Computed values

| formula | space group | system | theory | remark | result |
|---|---|---|---|---|---|
| PtNi₃ | #65 | [010]–[100] shear strain: +3% | MACE-MPA-0 (machine-learned potential) | - | strain energy 4.402 meV atom⁻¹; stress in shear 3.818 GPa |
| ZrS2 | - | sheet, -1.5% biaxial strain in its plane | DFT (LDA) | - | strain energy 6.023 meV atom⁻¹; mean in-plane stress (σ_xx + σ_yy)/2 (negative in compression) -1.554 N/m |
| hexagonal caesium magnesium chloride | #194 | +1% biaxial strain in (0001), no Poisson relaxation | PET-OMat-S+D3(BJ) (machine-learned potential) | - | strain energy 0.687 meV atom⁻¹; ⟨σ_∥⟩ (tension positive) 0.382 GPa |
| Ba₂ZrTiO₆ | #225 | +2% biaxial strain in (001), no Poisson relaxation | DFT (r2SCAN) | - | strain energy 13.35 meV atom⁻¹; ⟨σ_∥⟩ (tension positive) 7.365 GPa |
| FeB-type manganese monoboride | #62 | +1.5% (001) biaxial strain | SevenNet-0 (machine-learned potential) | - | strain energy 3.225 meV atom⁻¹; ⟨σ_∥⟩ (tension positive) 4.057 GPa |
| Hf₄AuCuAl₆ | #12 | +1% biaxial strain in (001), no Poisson relaxation | PET-OMat-S (machine-learned potential) | - | strain energy 3.157 meV atom⁻¹; ⟨σ_∥⟩ (tension positive) 2.891 GPa |
| In2TeSe | - | sheet, +1% uniaxial strain in its plane, at right angles to a shortest lattice vector | DFT (LDA) | - | strain energy 0.505 meV atom⁻¹; uniaxial stress (tension positive) 0.486 N/m |
| PdNiSi₂ | #31 | uniaxially strained by -1.5% along [010] | SevenNet-0 (machine-learned potential) | doubtful: it relaxed to a cell whose proportions differ from the given one's by over 8% | strain energy 0.874 meV atom⁻¹; applied uniaxial stress (σ > 0 for tension) -1.355 GPa |
| Zr₄Nb₂CN₅ | #6 | -2% (100) biaxial strain | SevenNet-l3i5 (machine-learned potential) | - | strain energy 13.03 meV atom⁻¹; ⟨σ_∥⟩ (tension positive) -8.949 GPa |
| NbWSi₄ | #11 | +2.4% biaxial strain in (001), no Poisson relaxation | MACE-MPA-0 (machine-learned potential) | - | strain energy 27.74 meV atom⁻¹; ⟨σ_∥⟩ (tension positive) 12.15 GPa |
| CuPt-ordered InGaSb₂ | - | uniaxially strained by +1% along [0001] | DFT-PBE | - | strain energy 0.717 meV atom⁻¹; applied uniaxial stress (σ > 0 for tension) 0.721 GPa |
| Se3Cl2 | P21/c | +1.2% uniaxial strain along [100] | PBE+D3(BJ) | - | strain energy 0.196 meV atom⁻¹; applied uniaxial stress (σ > 0 for tension) 0.239 GPa |
| CaMoO₃ | #63 | -1.5% (001) biaxial strain | PET-OMat-S (machine-learned potential) | doubtful: it relaxed to a cell whose proportions differ from the given one's by over 8% | strain energy 4.642 meV atom⁻¹; ⟨σ_∥⟩ (tension positive) -4.180 GPa |
| K₃TeF | #221 | -2.4% (001) biaxial strain | PET-OMat-S (machine-learned potential) | - | strain energy 5.354 meV atom⁻¹; ⟨σ_∥⟩ (tension positive) -1.243 GPa |
| Bi₅SbSe₄Te₅ | #8 | +2.4% (001) biaxial strain | PBE+D3(BJ) | - | strain energy 7.385 meV atom⁻¹; ⟨σ_∥⟩ (tension positive) 1.560 GPa |
| PdNiSi | #156 | uniaxially strained by +0.5% along [1-100] | SevenNet-l3i5 (machine-learned potential) | - | strain energy 0.061 meV atom⁻¹; applied uniaxial stress (σ > 0 for tension) 0.274 GPa |
| YScSi₂O₇ | #5 | +2% [100] uniaxial strain, lateral dimensions fixed | PET-MAD-S 1.6 (machine-learned potential) | - | strain energy 4.576 meV atom⁻¹; applied uniaxial stress (σ > 0 for tension) 5.918 GPa |
| beta-Si3N4 | P63/m | +2% uniaxial strain along [0001] | SevenNet-0 (machine-learned potential) | - | strain energy 5.446 meV atom⁻¹; applied uniaxial stress (σ > 0 for tension) 8.162 GPa |
| Zr₂GeSiO₈ | #82 | uniaxially strained by +2.4% along [110] | PW91 | - | strain energy 4.951 meV atom⁻¹; applied uniaxial stress (σ > 0 for tension) 6.272 GPa |
| Cd₂TeSe | #8 | uniaxially strained by +1.5% along [010] | bond-order (force field) | - | strain energy 1.107 meV atom⁻¹; applied uniaxial stress (σ > 0 for tension) 0.758 GPa |
| tetragonal perovskite barium metatitanate | - | uniaxially strained by -1% along [001] | rigid-ion Morse (force field) | doubtful | strain energy 0.546 meV atom⁻¹; applied uniaxial stress (σ > 0 for tension) -1.373 GPa |
| w-boron nitride | - | uniaxially strained by +1% along [11-20] | PET-OMAD-S (machine-learned potential) | - | strain energy 1.552 meV atom⁻¹; applied uniaxial stress (σ > 0 for tension) 8.372 GPa |
| AlB₃P₄ | #215 | uniaxially strained by +1.5% along [111] | DFT-PBE | - | strain energy 2.626 meV atom⁻¹; applied uniaxial stress (σ > 0 for tension) 3.987 GPa |
| GaAlSeS | #156 | +1.2% (0001) biaxial strain | r2SCAN+D3(BJ) | - | strain energy 2.703 meV atom⁻¹; ⟨σ_∥⟩ (tension positive) 1.580 GPa |